Calculations on the point defect V_O in weberite-type calcium pyroantimonate (site 8h at 0 0.09 0.27) with r2SCAN with HSE06 band edges (remark: further charges may be stable) yield a transition level ε(2+/0) measured from the VBM of 2.40 eV and a transition level ε(2+/0) measured down from the CBM of 1.38 eV.
With r2SCAN with HSE06 band edges, we obtain for the point defect Te_Ca in CaTe2O5 (P21/c) (remark: further charges may be stable) a transition level ε(1-/2-) measured from the VBM of 3.52 eV and a transition level ε(1-/2-) measured down from the CBM of 1.19 eV.
With DD-RSH-CAM, we obtain for S vacancy in GaPSeS3 (P1) (site 1a at 0.36 0.86 0.26) a transition level ε(2+/1+) measured from the VBM of 0.89 eV, a transition level ε(2+/1+) measured down from the CBM of 2.78 eV, a transition level ε(1+/0) measured from the VBM of 1.02 eV, a transition level ε(1+/0) measured down from the CBM of 2.65 eV, a transition level ε(0/1-) measured from the VBM of 2.68 eV and a transition level ε(0/1-) measured down from the CBM of 0.99 eV.
Calculations on P on Si's site in ZnSiSb2 (I-42d) with HSE06 yield a transition level ε(1+/0) measured from the VBM of 0.78 eV, a transition level ε(1+/0) measured down from the CBM of 0.40 eV, a transition level ε(0/1-) measured from the VBM of 1.00 eV and a transition level ε(0/1-) measured down from the CBM of 0.17 eV.
Calculations on the point defect Y_Hf in HfZrO4 (hafnium zirconate) (P21) with HSE06 yield a transition level ε(1+/1-) measured from the VBM of 0.80 eV and a transition level ε(1+/1-) measured down from the CBM of 4.93 eV.
With HSE06, we obtain for O on N's site in CdGeN2 (I-42d) a transition level ε(1+/0) measured from the VBM of 2.01 eV and a transition level ε(1+/0) measured down from the CBM of 0.02 eV.
With r2SCAN with HSE06 band edges, we obtain for the point defect V_Nb in niobium rhodium germanide NbRhGe (F-43m) a transition level ε(1+/0) measured from the VBM of 0.94 eV, a transition level ε(1+/0) measured down from the CBM of 0.40 eV, a transition level ε(0/1-) measured from the VBM of 0.99 eV, a transition level ε(0/1-) measured down from the CBM of 0.35 eV, a transition level ε(1-/2-) measured from the VBM of 1.06 eV and a transition level ε(1-/2-) measured down from the CBM of 0.28 eV.
Calculations on the point defect V_Bi in Bi5O7(NO3) (pentabismuth heptaoxide nitrate) (P21/c) (site 4e at 0.3 0.56 0.41) with r2SCAN with HSE06 band edges yield a transition level ε(2+/1+) measured from the VBM of 0.96 eV, a transition level ε(2+/1+) measured down from the CBM of 2.95 eV, a transition level ε(1+/0) measured from the VBM of 1.12 eV, a transition level ε(1+/0) measured down from the CBM of 2.80 eV, a transition level ε(0/1-) measured from the VBM of 1.67 eV and a transition level ε(0/1-) measured down from the CBM of 2.25 eV.